First-principles data

compound  symmetry  case  observed  theory  remark  result
Sc₃Al₂GaN₆  C2/m  -  -  r2SCAN0  doubtful: it includes the strain energy of another functional's geometry  ΔE_mix vs. R3̄m ScGaN₂ and R3̄m ScAlN₂ 3.663 meV per atom
FeB-type HfSi  Pnma  (100) surface, 10.3 Å film  -  r2SCAN+rVV10  -  N(E) within ~0.2 eV of EF 0.457 states/eV per atom
L11 NiCu  -  -  -  r²SCAN  -  formation energy per atom 0.05 eV/atom
TiO2  -  (100) film, about 12 Å thick  -  HSEsol  -  valence band maximum below the vacuum level 7.06 eV
FeBr₃ (iron(III) bromide)  R3̄  2D sheet, 2 layers thick  -  HSE06  -  calculated energy band gap 2.09 eV
Si₅C₃Ge₂  Cm  -  -  GFN1-xTB (tight binding)  -  N(E) within ~0.4 eV of EF 0.112 states/eV per atom
Si₇C₃Ge₄  Imm2  gallium incorporated on the silicon sublattice (site 6 of 7), 14.3% Ga-doped  -  GFN1-xTB (tight binding)  -  N(E) within ~0.4 eV of EF 0.153 states/eV per atom
ordered Cd₀.₂Mg₀.₈Se₀.₂Te₀.₈  R3̄m  antimony incorporated on the magnesium sublattice (next to 6 Te), 6.25% Sb-doped  -  r2SCAN+D3(BJ)  -  N(E) within ~0.4 eV of EF 0.094 states/eV per atom
FeCoSi₄  R3̄m  (112̄0) surface plane, thickness t = 7.6 Å  -  MACE-MPA-0 (machine-learned potential)  -  specific surface energy 1.54 J m⁻²
ordered W₀.₇₅Mo₀.₂₅Si₂  Immm  (010) surface plane, thickness t = 11.8 Å  -  PBE  -  specific surface energy 2.46 J m⁻²
zinc-blende gallium phosphide  -  (110) surface plane, thickness t = 5.8 Å  surface energy = 0.94 J/m² ((110) face, fracture energy, fracture experiments)  PBEsol  -  specific surface energy 0.94 J m⁻²
HfNbV₂O₈  Pmmm  -  -  PET-OMat-S (machine-learned potential)  -  highest Gamma-point phonon wavenumber of the calculated cell 763.8 cm⁻¹